gas-phase oxidative addition IrCp + CH4 → IrH(CH3)Cp; PW6B95-D3(BJ)//ωB97X-D3(BJ) (remark: the same calculation in ωB97M-V missed its lab check on transition metals' reaction enthalpies; strong spin-orbit coupling is left out); reaction enthalpy at 298 K: -203.8 kJ/mol
the gas-phase protolysis IrHF5 + H2 → IrH2F4 + HF; r2SCAN-D4//ωB97X-D3(BJ) (remark: the same calculation in ωB97M-V missed its lab check on transition metals' reaction enthalpies; a species has a lower, rearranged form; strong spin-orbit coupling is left out); reaction enthalpy at 298 K: -81.4 kJ/mol
gas-phase ligand-exchange reaction GaH2(C2H5) + AlH3 → GaH3 + AlH2(C2H5); CCSD(T)//ωB97X-D3(BJ) (remark: not checked against measurements); reaction enthalpy at 298 K: -2.2 kJ/mol
formation of Al(CH2)(CH3)2 and CHF3 from Al(CH3)3 and CF3 via gas-phase abstraction; CCSD(T)//ωB97X-D3(BJ); reaction enthalpy at 298 K: -38.9 kJ/mol